First-principles data

* Y2TeO6 [P321, #150]: a calculation of effective masses (r2SCAN on HSE06's structure, without spin-orbit coupling) smallest principal effective mass of holes 6.10 m0, hole effective mass in the heaviest direction 8.35 m0, vertical energy spacing from the valence band edge to the next band below 0.17 eV, smallest vertical gap to the next band up among states near the conduction band edge 0.17 eV, minimum splitting between the top two valence bands near the VBM 0.02 eV, energy of the lowest opposite-spin conduction state above the conduction band minimum 0.00 eV
* SnTa2O6 [P-31m, #162]: a calculation of effective masses (r2SCAN on HSE06's structure, without spin-orbit coupling) smallest principal effective mass of holes 0.54 m0, hole effective mass in the heaviest direction 0.69 m0, vertical energy spacing from the valence band edge to the next band below 2.42 eV, smallest vertical gap to the next band up among states near the conduction band edge 0.02 eV, minimum splitting between the top two valence bands near the VBM 2.32 eV
* tetragonal PtS: a calculation of effective masses (r2SCAN on HSE06's structure, without spin-orbit coupling) smallest principal effective mass of holes 0.63 m0, hole effective mass in the heaviest direction 2.91 m0, vertical energy spacing from the valence band edge to the next band below 0.00 eV, smallest vertical gap to the next band up among states near the conduction band edge 0.85 eV, minimum splitting between the top two valence bands near the VBM 0.00 eV
* ZrGeTe3Se [P21/m]: r2SCAN smallest principal effective mass of holes 0.23 m0, hole effective mass in the heaviest direction 5.95 m0, hole density-of-states effective mass 1.01 m0, vertical energy spacing from the valence band edge to the next band below 0.22 eV, minimum splitting between the top two valence bands near the VBM 0.07 eV, absolute VBM offset between spin channels 0.00 eV
* Hg3ZrS2Cl6 [P21/c, #14]: a calculation of effective masses (r2SCAN on HSE06+D3's structure, without spin-orbit coupling) smallest principal effective mass of holes 1.85 m0, hole effective mass in the heaviest direction 7.92 m0, vertical energy spacing from the valence band edge to the next band below 0.10 eV, smallest vertical gap to the next band up among states near the conduction band edge 0.00 eV, minimum splitting between the top two valence bands near the VBM 0.00 eV, energy of the lowest opposite-spin conduction state above the conduction band minimum 0.00 eV
* TaMoSe3Br [P3m1, #156]: r2SCAN+D4 smallest principal effective mass of holes 0.83 m0, vertical energy spacing from the valence band edge to the next band below 0.98 eV, hole effective mass averaged in the layer plane 0.83 m0
* ThSn2O4 [I4/mmm, #139]: a calculation of effective masses (r2SCAN on HSE06's structure, without spin-orbit coupling) smallest principal effective mass of holes 0.45 m0, hole effective mass in the heaviest direction 1.35 m0, vertical energy spacing from the valence band edge to the next band below 2.20 eV, smallest vertical gap to the next band up among states near the conduction band edge 2.76 eV, minimum splitting between the top two valence bands near the VBM 1.85 eV
* Li2ZnSiS4 [I-4, #82]: a calculation of effective masses (r2SCAN on HSE06's structure, without spin-orbit coupling) smallest principal effective mass of holes 1.01 m0, hole effective mass in the heaviest direction 1.99 m0, vertical energy spacing from the valence band edge to the next band below 0.30 eV, smallest vertical gap to the next band up among states near the conduction band edge 0.47 eV, minimum splitting between the top two valence bands near the VBM 0.20 eV
* In2GeSiO6 [P-31c]: a calculation of effective masses (r2SCAN on HSE06's structure, without spin-orbit coupling) smallest principal effective mass of holes 0.26 m0, hole effective mass in the heaviest direction 2.48 m0, vertical energy spacing from the valence band edge to the next band below 0.98 eV, smallest vertical gap to the next band up among states near the conduction band edge 1.43 eV, minimum splitting between the top two valence bands near the VBM 0.76 eV, energy of the lowest opposite-spin conduction state above the conduction band minimum 0.00 eV
* KTlSe2 [I-42d, #122]: r2SCAN smallest principal effective mass of holes 0.38 m0, hole effective mass in the heaviest direction 1.21 m0, hole density-of-states effective mass 0.76 m0, vertical energy spacing from the valence band edge to the next band below 0.76 eV, minimum splitting between the top two valence bands near the VBM 0.68 eV, absolute VBM offset between spin channels 0.00 eV
* SrCaS2 [R-3m, #166]: a calculation of effective masses (r2SCAN on HSE06's structure, without spin-orbit coupling) smallest principal effective mass of holes 0.93 m0, hole effective mass in the heaviest direction 0.93 m0, vertical energy spacing from the valence band edge to the next band below 0.02 eV, smallest r2SCAN-calculated vertical energy difference between the electron band and the next band near the CB edge 2.72 eV, minimum splitting between the top two valence bands near the VBM 0.00 eV
* Ba2GaGeN [P21/m, #11]: a calculation of effective masses (r2SCAN on HSE06's structure, without spin-orbit coupling) smallest principal effective mass of holes 0.09 m0, hole effective mass in the heaviest direction 23.92 m0, vertical energy spacing from the valence band edge to the next band below 0.58 eV, smallest vertical gap to the next band up among states near the conduction band edge 0.00 eV, minimum splitting between the top two valence bands near the VBM 0.40 eV, average effective mass of the heavier carrier (r2SCAN) 0.45 m0
* CuAlSn2P4 [I-42m, #121]: a calculation of effective masses (r2SCAN on HSE06's structure, without spin-orbit coupling) smallest principal effective mass of holes 0.50 m0, hole effective mass in the heaviest direction 0.53 m0, vertical energy spacing from the valence band edge to the next band below 0.02 eV, smallest vertical gap to the next band up among states near the conduction band edge 1.46 eV, minimum splitting between the top two valence bands near the VBM 0.00 eV, average effective mass of the heavier carrier (r2SCAN) 0.52 m0
* RbH [Pm-3m]: a calculation of effective masses (r2SCAN on HSE06's structure, without spin-orbit coupling) smallest principal effective mass of holes 0.60 m0, hole effective mass in the heaviest direction 0.60 m0, vertical energy spacing from the valence band edge to the next band below 3.00 eV, smallest vertical gap to the next band up among states near the conduction band edge 2.83 eV, minimum splitting between the top two valence bands near the VBM 3.00 eV
* Mg2CdAs2 [P-3m1]: a calculation of effective masses (r2SCAN on HSE06's structure, without spin-orbit coupling) smallest principal effective mass of holes 0.17 m0, hole effective mass in the heaviest direction 1.80 m0, vertical energy spacing from the valence band edge to the next band below 0.51 eV, smallest vertical gap to the next band up among states near the conduction band edge 1.60 eV, minimum splitting between the top two valence bands near the VBM 0.27 eV, average effective mass of the heavier carrier (r2SCAN) 0.42 m0
* Sr2BiNbO6 [Pc, #7]: a calculation of effective masses (r2SCAN on HSE06's structure, without spin-orbit coupling) smallest principal effective mass of holes 0.82 m0, hole effective mass in the heaviest direction 1.82 m0, vertical energy spacing from the valence band edge to the next band below 0.05 eV, smallest vertical gap to the next band up among states near the conduction band edge 0.20 eV, minimum splitting between the top two valence bands near the VBM 0.00 eV, energy of the lowest opposite-spin conduction state above the conduction band minimum 0.00 eV